crystal & symmetry & measured & method & remark & formation energy from the elements [eV atom⁻¹] \\
\hline
ZnHfO3 & R-3c & - & MACE-MPA-0 (machine-learned potential) & - & -2.80 \\
NaMgAs & P4/nmm & - & PET-MAD-S 1.6 (machine-learned potential) & - & -0.80 \\
InGaPBi & P3m1 & - & DFT-LDA & - & 0.04 \\
eta-AuSn4 & Ccce & AuSn4 (η, Aea2): formation enthalpy = -38.7 kJ/mol (273 K) & r2SCAN+rVV10 & doubtful: it includes the strain energy of another functional's geometry & -0.01 \\